Calculated properties

LAK on r2SCAN geometries predicts that an O atom (bonded to 2 In and 1 Ga; 3.70 Å from the defect) at an O vacancy holding one H (charge +1; as H on metal; the missing O was bonded to 1 Ga and 3 Zn; nearest metals Zn at 2.0 Å, Zn at 2.2 Å, Ga at 2.3 Å, Zn at 2.7 Å and Zn at 3.3 Å) in amorphous In-Ga-Zn-O (In:Ga:Zn = 2:1:2) (remark: such values missed their lab check; a learned potential made the glass) has a C_Q (e²qQ/h) of ¹⁷O of 4.96 MHz. HSE06-D3(BJ)//r2SCAN+rVV10 with a CCSD(T) cluster correction predicts that the etch step (*O)3Si(OH) + HF(g) + NH3(g) → (*O)2SiF(OH) + *OH + NH3(g) (HF breaking the Si-O back bond, with NH3 as the proton's relay) on amorphous SiO2 bearing 2.1 trimethylsiloxy groups and 2.1 OH groups per nm² (at the Si that starts bonded to O at 1.60, O at 1.61, O at 1.62 and O at 1.65 Å, whose 1.61 Å bond breaks, 1.45 nm² cell) (remark: not checked against measurements; a better way to the gas may need less; one patch of a glass that a learned potential made; one site of one small amorphous model) has a desorption energy E_des of the volatile product of 0.53 eV. r2SCAN on PBEsol geometries predicts that interstitial O at the ⟨100⟩ edge dislocation in Ta (tantalum) (Im-3m) (Burgers vector ⟨100⟩, line along ⟨011⟩, glide plane (011), one defect per 9.3 Å of line) (remark: this method missed its lab check) has a binding energy to the dislocation (positive = attractive) of 0.72 eV. r2SCAN+rVV10 on rescaled r2SCAN geometries predicts that an Ar interstitial defect in RuO2 (ruthenium dioxide) (P42/mnm) (under 1 bar of Ar, if no compound forms) (remark: not checked against measurements; run without spin, though r2SCAN would give the crystal moments; the small cell strains the interstitial, raising its energy) has a log10 of the argon solubility (atoms per host atom) at 100 °C of -123.5, a log10 of the argon solubility (atoms per host atom) at 400 °C of -71.5 and a log10 of the argon solubility (atoms per host atom) at 800 °C of -47.4.